DFT results

Cu2NiSn [Pmmn] by DFT-PBEsol -> density of states within about 0.2 eV of the Fermi level 0.416 states/eV per atom
vanadium monoboride, thin (110)-oriented layer, ca. 8 Å thick, outermost vanadium exchanged for tantalum by DFT-PBE -> density of states within about 0.2 eV of the Fermi level 0.607 states/eV per atom
CuAl5, (001) film, about 13 Å thick ({111} on the underlying cubic axes), with Mg for the outermost Al by DFT-PBEsol (remark: doubtful) -> density of states within about 0.2 eV of the Fermi level 0.360 states/eV per atom
Nb2CP MAX phase by rev-vdW-DF2 -> density of states within about 0.2 eV of the Fermi level 0.323 states/eV per atom
diplatinum silicide [I4/mmm] by DFT-PBE -> density of states within about 0.2 eV of the Fermi level 0.247 states/eV per atom, mean Fermi velocity 10.56 10⁵ m/s
Ta2VC3 [P-3m1], (10-10) surface, 10.8 Å film by revPBE -> density of states within about 0.2 eV of the Fermi level 0.370 states/eV per atom
Ru2N [R-3m], (11-20) facet, slab thickness = 6.9 Å by DFT-PBE -> density of states within about 0.2 eV of the Fermi level 1.103 states/eV per atom
CoNiSi2 [Pmc21], (010) surface, 17.2 Å film by DFT-PBEsol -> density of states within about 0.2 eV of the Fermi level 0.416 states/eV per atom
NbNiAl2 [I-4m2], (100) facet, slab thickness = 5.7 Å by DFT-PBEsol -> density of states within about 0.2 eV of the Fermi level 0.732 states/eV per atom
WRuN [P4/nmm], (100) facet, slab thickness = 5.6 Å by DFT-PBEsol -> density of states within about 0.2 eV of the Fermi level 0.905 states/eV per atom
fcc titanium, (111) facet, slab thickness = 9.5 Å by DFT-PBE -> density of states within about 0.2 eV of the Fermi level 2.014 states/eV per atom
Ca2N [R-3m], (11-20) surface, 9.0 Å film by DFT-PBE -> density of states within about 0.2 eV of the Fermi level 0.344 states/eV per atom
FeNiB2, thin (010)-oriented layer, ≈7-Å-thick layer with the outermost Fe substituted by Pd, indices in the ordered crystal's lattice basis by DFT-r2SCAN -> density of states within about 0.2 eV of the Fermi level 0.344 states/eV per atom, spin polarisation near the Fermi level 11.92 %, largest spin moment on one atom 1.590 μB
YNi2B2C [I4/mmm], (100) surface, 5.3 Å film by DFT-r2SCAN -> density of states within about 0.2 eV of the Fermi level 0.509 states/eV per atom
NbW [Cmmm], (010) surface, 6.7 Å film by DFT-r2SCAN -> density of states within about 0.2 eV of the Fermi level 0.893 states/eV per atom
HfTiN [Pmn21], (100) surface, 4.7 Å film by PBE+rVV10L -> density of states within about 0.2 eV of the Fermi level 1.020 states/eV per atom
LiAl3, thin (100)-oriented layer, ca. 10 Å thick, outermost aluminum exchanged for lead by DFT-PBE -> density of states within about 0.2 eV of the Fermi level 0.393 states/eV per atom
niobium dioxide [P63/mmc], ultrathin sheet, thickness of 4 layers by DFT-PBE -> density of states within about 0.2 eV of the Fermi level 0.724 states/eV per atom
NaTl-type LiZn [Fd-3m], (111) surface, 10.5 Å film by DFT (LDA) -> density of states within about 0.2 eV of the Fermi level 0.508 states/eV per atom
iridium oxide [P42/mnm], (001) facet, slab thickness = 7.9 Å by DFT-PBEsol -> density of states within about 0.2 eV of the Fermi level 0.857 states/eV per atom
CuZnAsBr [R3m], ultrathin sheet, thickness of 4 layers by DFT (LDA) -> density of states within about 0.2 eV of the Fermi level 0.251 states/eV per atom
B1 yttrium antimonide, (001) facet, slab thickness = 9.2 Å by DFT-PBEsol -> density of states within about 0.2 eV of the Fermi level 0.133 states/eV per atom
eta-AuSn4 [Ccce], (001) facet, slab thickness = 6.5 Å by DFT-PBEsol (remark: doubtful) -> density of states within about 0.2 eV of the Fermi level 0.561 states/eV per atom
orthorhombic nickel germanide by DFT (LDA) -> density of states within about 0.2 eV of the Fermi level 0.301 states/eV per atom